C_O in c-indium sesquioxide (charge +3, spin 1/2, about C1 symmetry, nucleus: O with 4 In at 2.16 to 2.24 Å, 3.35 Å from the atom with the most spin) was studied in hybrid DFT (HSE06) (remark: this charge is never the stable one), where its principal ¹⁷O hyperfine value (smallest in size) equals -44.5 MHz, its principal ¹⁷O hyperfine value (middle in size) equals -45.0 MHz, its principal ¹⁷O hyperfine value (largest in size) equals -69.0 MHz and its core-polarization part of the isotropic ¹⁷O hyperfine coupling equals 5.75 MHz. Within rev-vdW-DF2, a heterostructure of monolayer WS₂ on polar monolayer CuInP₂Se₆ (2×2 on 1×1 cells, the polar layer strained to fit, the polar layer's dipole towards WS2, which lies on its side with the Cu) (remark: not checked against measurements; sensitive to the choice of valence shells) is found to have an interlayer binding energy of 18.99 meV/Å² and an interlayer spacing between the facing atomic planes of 3.300 Å. Within HSE06 ΔSCF, an O atom (bonded to 1 Si at 1.64 Å, 1 Hf at 2.21 Å and 1 Zr at 2.21 Å; 4.5 Å from the defect's centre; 0.9 Å into the amorphous Hf0.5Zr0.5O2 from the interface) at an O vacancy (charge 0; 3.1 Å into the amorphous SiO2 from the interface) in a stack of amorphous Hf0.5Zr0.5O2 on amorphous SiO2 (remark: atoms' shifts narrowly missed their lab check; one small model of the interface) is found to have a core-level O 1s binding-energy shift (relative to the mean line inside the amorphous Hf0.5Zr0.5O2 without the defect) of 0.90 eV. Within r2SCAN+rVV10, the Ruddlesden-Popper phase Ba₄Zr₃O₁₀ ((001) film at 0% biaxial strain, space group I4/mmm, the ideal Ruddlesden-Popper cell's axes a ≤ b) (remark: not checked against measurements) is found to have a lattice constant a of 4.193 Å, a lattice constant b of 4.193 Å, a lattice constant c of 30.173 Å, a volume per formula unit of 265.23 Å³ and a mean bond angle at the anions that join octahedra of 179.2 degrees. Within PBEsol on r2SCAN+rVV10 geometries, the 8-formula-unit SrZrO₃ perovskite supercell with 1 Sc substituted for Zr and 1 F for O (lowest arrangement found, stress-free, space group P1, pseudocubic axes a ≤ b ≤ c) (remark: not checked against measurements) is found to have a mean Born effective charge of Sr along a of 2.49 e, a mean Born effective charge of Sr along b of 2.50 e, a mean Born effective charge of Sr along c of 2.48 e, a mean Born effective charge of Zr along a of 5.87 e, a mean Born effective charge of Zr along b of 5.85 e and a mean Born effective charge of Zr along c of 5.73 e. The band of the antisymmetric C-H stretch of CH3 bonded to N (the 3rd highest in wavenumber of 3 such; one mode per cell) at the reacting site after the step SiMe3(NMe2) → SiMe3* + NMe2* on clean β-Si₃N₄(0001) surface (1.5 nm² cell) was studied in r2SCAN+rVV10 (remark: the product may have lower forms), where its mean length of the stretching bonds equals 1.097 Å and its Cartesian force constant between the bond's two atoms (along the bond) equals 28.6 eV/Å². Ir_Zr in monoclinic zirconium oxide (charge +3, spin 2, about C1 symmetry, nucleus: Ir with 6 O at 1.86 to 2.00 Å, part of the defect and with the most spin) was studied in r2SCAN on HSE06 geometries, where its net spin on the atom (in its Voronoi cell) equals 1.525 electrons. Within RPBE//rev-vdW-DF2, the SiH₄* + F* → SiH₃* + HF* step on Si-terminated Mo₃Si(110) bearing a F precoverage of 17.7 atoms per nm² (1.35 nm² cell) (remark: not checked against measurements; the surface itself rearranges; it may split as it lands; the layer rearranges into a higher form than its reference, and a lower one may exist) is found to have a reaction energy (each species adsorbed separately) of 1.48 eV. the aqueous equilibrium [Cu(C2H3O2)2]⁻ + C2H3O2⁻ ⇌ [Cu(C2H3O2)3]²⁻ (ligand, in any protonation state: acetate) was studied in r2SCAN-D4/SMD//B3LYP-D4 with 12 explicit outer waters (remark: the same calculation in ωB97M-V/SMD missed its lab check; the method's mean absolute error on like measurements is 2.9 log units), where its log10 of the binding constant at 25 °C equals 0.8. An O atom (neighbours Ga at 1.91 Å (which has 4 O), Zn at 1.92 Å (2 O), Zn at 2.12 Å (4 O), In at 2.27 Å (6 O); 3.37 Å from the defect) at an O vacancy holding one H (charge 0; as H on metal; the missing O was bonded to 1 In and 2 Zn; nearest metals Zn at 1.5 Å, Zn at 2.2 Å, In at 2.3 Å, Ga at 3.0 Å and Zn at 3.4 Å) in low-density a-InGaZnO₄ model with ρ = 5.53 g·cm⁻³ was studied in LAK on r2SCAN geometries (remark: a learned potential made the glass; it may ionize in a larger cell; this form is never the stable one in HSE06), where its net s spin on the atom (in its PAW sphere) equals 0.006 electrons and its net p spin on the atom (in its PAW sphere) equals 0.037 electrons. The reaction Y(SCH3)* + CH3SH(g) → Y(SCH3)2* + H* (on O) at a top Y atom (originally bonded to 5 O) on (111)-oriented bixbyite Y₂O₃ with a clean surface (1.94 nm² cell) was studied in RPBE//r2SCAN+rVV10 (remark: not checked against measurements; a state may be metastable), where its reaction energy of the ligand's uptake equals -0.37 eV. The (B_Si–Va_Si) defect complex in zinc-blende SiGe (an ordered alloy, charge 0, Cs symmetry) was studied in RPBE at r2SCAN's lattice (remark: the cell may be too small; may depend on the cell's size and k-points), where its mean distance from B to 4 Ge neighbours (for the defect's B) equals 2.137 Å.